DFT results

thermal ALD of RuAl on Al-terminated RuAl(100) from Ru(dmbd)(CO)3, then AlCl3, then H2, doses: 10 Pa for 2 s then 100 Pa for 10 s then 100 Pa for 10 s, with 5 s purges, dmbd: 2,3-dimethylbutadiene
functional: a mean-field microkinetic model on rev-vdW-DF2 (worse than guessing on published processes)
remark: this model missed its lab check; growth from the precursor alone may be false; the model has no sink for the precursor's carbon, so any that stays limits growth; self-limited growth, off the film's composition, with solid C favoured; not yet steady
net per-cycle Al growth at 400 °C: 0.12 atoms/nm²
net per-cycle Ru growth at 400 °C: 0.28 atoms/nm²

amorphous mixed oxide of indium, gallium and zinc in the atomic proportions 2:2:1, O atom (bonded to 2 In and 1 Zn; 3.61 Å from the defect) at interstitial H (charge +1; as a hydroxyl; nearest metals Ga at 2.4 Å, In at 2.5 Å, Ga at 2.5 Å, Zn at 2.6 Å and Ga at 2.9 Å)
functional: r2SCAN meta-GGA
remark: not checked against measurements; a learned potential made the glass; without the cell's charged background, about 0.2 eV higher per unit of positive charge; with the core hole its sign may differ
O 1s binding energy shift in the initial-state approximation, relative to the O mean in the pristine film: -0.32 eV
initial-state O 1s core-level shift (CLS) from the same atom's binding energy in the pristine structure: 0.02 eV

O_i defect in amorphous In-Ga-Zn oxide, cation ratio In:Ga:Zn = 3:2:1, at a site where it rests at charge 0 as a peroxide ion, with O bonded to In at 2.35 Å, In at 2.38 Å, In at 2.44 Å, and O bonded to In at 2.13 Å, In at 2.17 Å, In at 2.43 Å, Fermi level at the conduction band minimum, against ½O2
functional: r2SCAN meta-GGA
remark: a learned potential made the glass; not checked against measurements, and a related check on crystals missed; a single hole may be bound too weakly; one site in one model
defect formation energy E^f[X^q] for q = -1: 0.10 eV

interstitial C at the asymmetric 61.9° grain boundary (1 -5 5)/(-7 -1 1) (Σ17) in bcc Mo, site ranked 2 of 64 from the most stable by a learned potential, 0.71 solute atoms per nm²
functional: r2SCAN meta-GGA
nearest-neighbor C-Mo distance (shortest): 2.21 Å
Bader charge qB of the C impurity: -1.48 e
volume of the C solute's Voronoi cell: 10.6 Å^3

the reaction Ta(N(CH3)2)3(NH2)* → Ta(N(CH3)2)2(NH2)* + N(CH3)2* on N-terminated ε-TaN(10-11)
functional: harmonic transition-state theory on optB88-vdW//rev-vdW-DF2
remark: the same calculation in rev-vdW-DF2 missed its lab check on barriers
decadic logarithm of the forward rate coefficient in s⁻¹ at 200 °C: 8.3
decadic logarithm of the forward rate coefficient in s⁻¹ at 300 °C: 9.3
decadic logarithm of the forward rate coefficient in s⁻¹ at 400 °C: 10.0
log10 of the site-normalized backward rate constant in s⁻¹ at unit coverages, 300 °C: 1.7

oxygen vacancy near the Si4O5N2/Si(001) interface, 0.3 Å into the amorphous Si4O5N2 from interface 1, total charge 0, reaction: Si-Si + HF → Si-F + H-Si
functional: HSE06 hybrid DFT
remark: one path at one site in one model; not checked against measurements
ETS − E(site⁰) − E(HF, gas): 1.39 eV
relative energy of the final state (zero: separated neutral site and HF gas molecule): -1.38 eV

dimolybdenum nitride (I41/amd), vacancy-mediated nickel diffusion, substitutional on the Mo site, paired with V_Mo
functional: RPBE on r2SCAN geometries
remark: not checked against measurements; the host's order may not be its lowest; the perfect host can distort, which makes this less sure; the ideal crystal is unstable in this method; a lower path may be missing; activation energies built on it missed their lab check
energy barrier for migration parallel to [100]: 2.44 eV
upper-bound activation energy for migration in three dimensions: 2.44 eV
highest transition-state energy among the impurity hops, referenced to the ground-state impurity–vacancy complex: 0.53 eV

an O vacancy near the interface of amorphous Al2O3 on amorphous In3GaZn2O8, 2.4 Å into the amorphous In3GaZn2O8 from interface 2, total charge +2, reaction: H in the O vacancy + H on a nearby anion → the vacancy + H2
functional: r2SCAN meta-GGA
remark: one path at one site in one model; not checked against measurements
forward reaction barrier: 0.98 eV
reverse energy barrier: 0.40 eV
reaction energy, ΔE: 0.58 eV

gaseous Rh(SiH3)(CO)3, name: tricarbonyl(silyl)rhodium
functional: ωB97M-V//ωB97X-D3(BJ)
C 2p contribution to the orbital occupied by the extra electron at the optimized anion geometry: 30 %
Si 3p contribution to the orbital occupied by the extra electron at the optimized anion geometry: 18 %
Rh 4d contribution to the orbital occupied by the extra electron at the optimized anion geometry: 17 %
O 2p contribution to the orbital occupied by the extra electron at the optimized anion geometry: 13 %
Rh 5s contribution to the orbital occupied by the extra electron at the optimized anion geometry: 7 %
Si 3s contribution to the orbital occupied by the extra electron at the optimized anion geometry: 6 %

antipolar Pbca phase of Hf0.5Zr0.5O2 with 6.25% Ge substitution on the cation sublattice, in-plane cell vectors of the polar phase's (111) plane scaled by -3% biaxial strain, own orientation of lowest energy, one special quasi-random Hf15Zr15Ge2O64 cell
functional: r2SCAN+rVV10
average AIM (Bader) charge of Ge: 2.52 e
average AIM (Bader) charge of Hf: 2.72 e
average AIM (Bader) charge of Zr: 2.69 e
average AIM (Bader) charge of O: -1.35 e

α-quartz silicon dioxide (P3221), As(Si)-V(O) complex, spin state with total moment 1 μB for defect charge +2 and 0 μB for defect charge +1, metastable form of the defect at charge +1
functional: HISS
remark: it has rearranged away from the named sites; an unsure charge correction; such barriers missed their lab check, and real ones can be far lower
classical hole capture barrier at charge +1 from the configuration coordinate diagram: 0.03 eV
Marcus-theory energy barrier to hole capture, initial charge +1: 0.01 eV

reaction SiH2OC(CH3)(CHC(CH3)(O))* → acac* + SiH2* on Ni/Si-terminated NiSi(010) (axes b < a < c), acac: acetylacetonate
functional: rev-vdW-DF2
remark: this method missed its lab check
Ea from the adsorbed reactant: 0.12 eV

gas-phase reaction Hf(CH3O)(MeCp)2(CH3) + Si(NH2)4 → Hf(CH3O)(MeCp)2(NH2) + Si(CH3)(NH2)3, second reactant: a molecular model of an amino group; surface modeled: silicon nitride
functional: ωB97X-D3(BJ)
reaction entropy ΔSr (298 K, 1 bar): 19.5 J/(mol K)
change in zero-point energy on reaction: -2.1 kJ/mol

Li-Ti co-doped wurtzite GaN with 12.5% Li and 25% Ti on the cation sites, no applied stress, one SQS realization with cell contents Ga30Ti12Li6N48, uniformly poled (one domain)
functional: HSE06 hybrid DFT
remark: the same calculation in r2SCAN+rVV10 missed its lab check
piezoelectric strain coefficient d31: -2.4 pm/V
piezoelectric strain coefficient d15: -1.5 pm/V

hydroxylated monoclinic HfO2(001), with 7.6 bridging OH per nm², Si atom (in C3H9Si; bonded to 3 C, and to O of the surface) of the adsorbed product of the step O-H* + SiMe3(NMe2) → O-SiMe3* + HNMe2, coverage 0.95 per nm²
functional: r2SCAN ΔSCF on r2SCAN+rVV10 geometries
remark: its lab check passed, but had no case like this; the product may have lower forms
BE(Si 2p3/2) relative to E_vac of the surface prior to adsorption (single-line experimental calibration): 105.59 eV

4H-silicon carbide, point defect Fe(i), spin state with total moment 0 μB for defect charge +2 and 1 μB for defect charge +1, metastable form of the defect at charge +1
functional: HSE06 + one-dimensional multiphonon theory
remark: a lower electronic state was found; such values missed their lab check badly, and real capture can be far faster
direct NMP hole capture cross section, 300 K, charge state +1: 4.8e-21 cm²
direct NMP hole capture cross section, 150 K, charge state +1: 5.4e-22 cm²
direct NMP hole capture cross section, 450 K, charge state +1: 2e-20 cm²
hole capture coefficient Cp at 300 K by direct multiphonon capture, initial charge state +1: 4.4e-14 cm³/s
Ea(σp) near 300 K, q = +1 before capture: 0.09 eV

the gas-phase reaction CrO2Cl2 + HF → CrO2FCl + HCl
functional: transition-state theory on PBE0-D3(BJ)
remark: not checked against measurements; the barrier from the reactants' complex may be much higher
decadic logarithm of the rate per molecule (s⁻¹) at T = 200 °C with 100 Pa of the co-reactant: -5.2
decadic logarithm of the rate per molecule (s⁻¹) at T = 300 °C with 100 Pa of the co-reactant: -3.8
decadic logarithm of the rate per molecule (s⁻¹) at T = 400 °C with 100 Pa of the co-reactant: -2.8

isolated neutral H–Au atom pair, pair energy minus the sum of the isolated-atom energies, lowest state found
functional: scalar-relativistic ωB97M-V
remark: not checked against measurements
two-body interaction energy at 1.3 Å separation: -2.229 eV

amorphous Ta2O5 with 4.7 OH/nm², reaction O-H* + MoOCl4 → O-MoOCl3* + HCl, 1.27 nm² surface unit cell
functional: HSE06-D3(BJ)//r2SCAN+rVV10
remark: not checked against measurements; one patch of a glass that a learned potential made; other bonds change too; the slab has a lower form
ΔE_rxn (separated reactants → adsorbed products): -2.16 eV
reaction energy from the separated reactants to the separated products: -1.65 eV
E_des of the gaseous product: 0.51 eV

isolated neutral Li–Xe atom pair, for the lowest-energy unrestricted determinant found
functional: scalar-relativistic CCSD(T)
remark: less sure, as one determinant describes the pair poorly; unlike r2SCAN's
number of spin-up minus spin-down electrons with the atoms 0.1 Å apart: 1

freestanding (-111)-oriented monoclinic HfO2 (P21/c) thin film with a thickness of 6 cation layers, bare, doped with 1 Al for Hf and 1 F for O per 44 Å² cell, dopants in the second cation layer
functional: r2SCAN on r2SCAN+rVV10 geometries
remark: not checked against measurements
solution energy (taking up corundum and HF and giving off monoclinic HfO2 and H2O): 0.187 eV per Al
ΔE_vac(doped) − ΔE_vac(undoped) with ΔE_vac taken as dopant-side face minus far face: 0.04 eV

the reaction Al(CH3CH(CH2)CH3)F* → AlF* + CH3CH(CH2)CH3* on Al-terminated Al3Ti(110)
functional: optB88-vdW//rev-vdW-DF2
remark: the same calculation in rev-vdW-DF2 missed its lab check; the top lies below the separated reactants or products
Ea from the adsorbed reactant: 0.50 eV

bare Ru(0001), reaction HfCp(NMe2)3 → Hf(C5H5)(NMe2)2* + NMe2* (HfCp(NMe2)3 = (cyclopentadienyl)tris(dimethylamido)hafnium) at a full inhibitor layer of isopropanol (bound by iPrOH → C3H7O* + ½ H2; 3.8 per nm²), 1.57 nm² cell, gas at 10 Pa
functional: transition-state theory on optB88-vdW//r2SCAN+rVV10
remark: not checked against measurements; from a constrained structure, not a true saddle; the final products' energy is unknown; the inhibitors move aside, over an unknown barrier; with estimated vibrations
lg(r_net / s⁻¹) per site, competing pathways excluded, T = 150 °C: -29.5
lg(r_net / s⁻¹) per site, competing pathways excluded, T = 250 °C: -25.2
lg(r_net / s⁻¹) per site, competing pathways excluded, T = 350 °C: -22.2

gaseous ZrF3(OH), name: trifluoro(hydroxo)zirconium
functional: ωB97M-V//ωB97X-D3(BJ)
remark: not checked against measurements
vertical IP: 12.89 eV
adiabatic ionization potential: 11.79 eV
AEA: 0.19 eV
vertical photodetachment energy of the anion: 1.41 eV

gas-phase formation of MoO2(OOH)Cl and HCl from MoO2Cl2 and H2O2 by protonolysis
functional: PBE0-D3(BJ)//ωB97X-D3(BJ)
remark: the same calculation in ωB97M-V missed its lab check on activation energies
activation enthalpy ΔH‡ at 298 K for the singlet pathway from isolated reactants: 40.4 kJ/mol

polar orthorhombic (Pca21) ZrO2 with Ti on 6.25% of the cation sites, clamped to the polar phase's (001) plane at +2% biaxial strain, in its own lowest orientation, one quasi-random Zr30Ti2O64 cell
functional: r2SCAN+rVV10
remark: not checked against measurements
relative energy (polar Pca2_1 film = 0): -11.0 meV per formula unit

monoclinic HfO2(010) slab contacted on both sides by TiN(001), with a surplus of 7.5 O atoms nm⁻², Ti atom (bonded to 6 N at 2.08 to 2.14 Å; 4.4 Å into the electrode from the electrode's outer plane) in a stack
functional: PBEsol ΔSCF on r2SCAN geometries
remark: atoms' shifts narrowly missed their lab check; one small model of the interface
Ti 2p3/2 core-electron binding energy (CEBE) from the Fermi level, with one-line calibration to experiment: 455.59 eV
Ti 2p core-level shift relative to the mean binding energy inside the electrode: 0.01 eV
titanium 2p binding energy shift excluding final-state screening, measured from the average line inside the electrode: 0.01 eV
screening part of the Ti 2p XPS chemical shift, measured from the mean peak position inside the electrode: 0.00 eV

the gas-phase dissociation ReO2Cl3⁻ → ReO2Cl2⁻ + Cl
functional: ωB97M-V//ωB97X-D3(BJ)
remark: not checked against measurements; far from the other functionals
dissociation energy (T = 0 K): 2.79 eV

the reaction Ir(acac)3* → Ir(acac)2* + acac* on Ir(111) precovered with 1.2 acac per nm², 1.61 nm² cell, acac: acetylacetonate
functional: rev-vdW-DF2
remark: this method missed its lab check on clean surfaces' barriers; the barrier may be far too high, as the path may not begin at the reactant's lowest pose; the clean surface was searched harder than the layer; DFT didn't follow the whole path; the clean surface's value is doubtful
transition-state destabilisation relative to the clean surface, both energies referenced to the gas (positive = less stable): 0.46 eV

the gas-phase dissociative ionization e⁻ + RhH2F → RhH2 + F⁺ + 2 e⁻
functional: ωB97M-V//ωB97X-D3(BJ)
remark: not checked against measurements; a species has a lower, rearranged form
thermodynamic threshold energy at 0 K: 21.07 eV

polar orthorhombic HfO2 (space group 29) with cation-site Ca at 3.12% and compensating O vacancies on 1.56% of the O sublattice, in-plane cell vectors of the polar phase's (111) plane scaled by -2% biaxial strain, own orientation of lowest energy, one special quasi-random Hf31CaO63 cell
functional: DFT (PBEsol)
remark: not checked against measurements
shortest lattice parameter of the pseudocubic cell: 4.989 Å
second-longest pseudocubic lattice parameter: 5.031 Å
largest of the three pseudocubic cell lengths: 5.187 Å

amorphous Si3N4 with 4.3 NH2 and 4.3 NH per 100 Å² of surface, reaction N-H* + Hf(NEtMe)4 → N-Hf(NEtMe)3* + HNEtMe (Hf(NEtMe)4 = tetrakis(ethylmethylamido)hafnium) at a full inhibitor layer of acetylacetone (enol) (bound by Hacac + NH2* → C5H7O2* + NH3; 3.4 per nm²), less one molecule per cell,, 10 Pa gas pressure, 1.16 nm² cell
functional: transition-state theory on optB88-vdW//r2SCAN+rVV10
remark: not checked against measurements; from a constrained structure, not a true saddle; its edge-sharing tetrahedra may be unusually reactive; one patch of a glass that a learned potential made; the slab has a lower form; with estimated vibrations
log10 of the reaction probability at 250 °C: -21.4